DFT results

Compound, Symmetry, Method, E_form [eV atom⁻¹]
Nb3Be2, P4/mbm, r2SCAN meta-GGA, -0.2
orthorhombic TiMoAs₂, No. 26, r2SCAN meta-GGA, -0.7